Simulation summary

Within DFT-r2SCAN, Ca4Co3O10 [P21/c] is found to have an elongation of the equilibrium crystal shape of 1.1, a Wulff shape flatness of 1.14, a fraction of the Wulff shape covered by the predominant {hkl} family of 30 %, a weighted surface energy γ̄ (Wulff shape) of 0.93 J/m², a nanoparticle formation energy (size 5 nm) of -2.067 eV per atom and a sphericity of the equilibrium crystal shape of 0.89.

SrCu7P8N16 [I-4] was studied in B3LYP, where its V/N equals 10.5 Å³ per atom.

Within r2SCAN+rVV10, the NaCl-type cerium monophosphide(100) surface is found to have a work function of 3.32 eV.

Within r2SCAN+rVV10, the As₂SeS₂(101̄7) surface [R3̄m, no. 166] (remark: perhaps lowered by a distortion) is found to have an E_surf of 0.20 J/m².

Cu₂ZnSiTe₂S₂ [C2, no. 5] was studied in the study of doping limits (r2SCAN, against HSE06's band edges), where its n-type doping limit below the conduction band minimum equals 1.11 eV and its p-type doping limit above the VBM equals 0.11 eV.

Within DFT (LDA), the (100) surface of Bi3TeS6 [P21/m] is found to have an E_surf of 0.42 J/m².

Within DFT-r2SCAN, the Zr₄O(011̄5) surface [R3̄, no. 148] is found to have an E_surf of 2.07 J/m².

Ti3V3N [Fd-3m] was studied in DFT-r2SCAN, where its elongation of the equilibrium crystal shape equals 1, its Wulff shape flatness equals 1, its fraction of the Wulff shape covered by the predominant {hkl} family equals 44 %, its weighted surface energy γ̄ (Wulff shape) equals 2.207 J/m², its nanoparticle formation energy (size 5 nm) equals -0.319 eV per atom and its sphericity of the equilibrium crystal shape equals 0.96.

Sr₄Cu₂O₇ [C2/m, no. 12] was studied in DFT-HSE06, where its computed E_g^dir equals 2.17 eV and its computed band gap including spin-orbit coupling equals 2.09 eV.

paraelectric LiNbO3 [R-3c] was studied in DFT-HSE06, where its computed E_g equals 3.94 eV. In the lab, LiNbO3 (R3c) shows a band gap of 4.0 eV (approximate value).

the CsCl-type FeCo(110) surface (slab: large) was studied in the study of adsorption in BEEF-vdW (on RPBE's structures), where its BEEF-vdW ensemble uncertainty in the H adsorption energy equals 0.07 eV, its BEEF-vdW ensemble uncertainty in the Cl adsorption energy equals 0.15 eV and its σ_BEEF-vdW(ΔE_ads(H) − ΔE_ads(Cl)) equals 0.15 eV.

Within DFT-r2SCAN, the (210) surface of HfSn [P213] is found to have an E_surf of 1.29 J/m².

Sc2Hf3N4 [R-3m] was studied in DFT-r2SCAN, where its ρ equals 9.86 g/cm^3, its atomisation energy per atom equals 6.98 eV per atom and its DOS at E_F equals 0.425 per eV per atom.

Within DFT-HSE06, CuZn₃InS₅ [C222₁, no. 20] is found to have a computed E_g^dir of 2.06 eV.

AlSiTe₃ [P3̄1m, no. 162] was studied in DFT-HSE06, where its computed E_g equals 1.69 eV.

SrY₂Se₄ [Pnma, no. 62] was studied in r2SCAN+rVV10, where its bulk modulus K equals 56 GPa.

TcPt₂ [Immm, no. 71] was studied in DFT-r2SCAN (remark: the magnetic order is undecided), where its net magnetization equals 0.00 μ_B/atom.

Within DFT-r2SCAN, the Bi₂FeO₆(101) surface [P4₂/mnm, no. 136] is found to have an E_surf of 0.69 J/m².

Within DFT-HSE06, Sr₁₀O(PO₄)₆ [P3, no. 143] is found to have a computed E_g^dir of 4.26 eV and a computed band gap including spin-orbit coupling of 4.25 eV.

NdNiGe₃ [Cmmm, no. 65] was studied in DFT-r2SCAN, where its elastic shear modulus equals 72 GPa and its E-modulus equals 175 GPa.

Within DFT-r2SCAN, CrNi6Sn [P4/mmm] is found to have an elongation of the equilibrium crystal shape of 1, a Wulff shape flatness of 1.12, a weighted surface energy γ̄ (Wulff shape) of 1.92 J/m², a nanoparticle formation energy (size 5 nm) of 0.144 eV per atom and a sphericity of the equilibrium crystal shape of 0.93.

Within DFT-r2SCAN, Zr₂S [P6₃/mmc, no. 194] is found to have a bulk modulus K of 125 GPa.

Within DFT-r2SCAN, the Mn₅Ga₆(421̄) surface [C2/m, no. 12] is found to have a work function of 4.40 eV.

Within DFT-r2SCAN, thortveitite-type cadmium pyrovanadate is found to have an E_f of -2.17 eV per atom.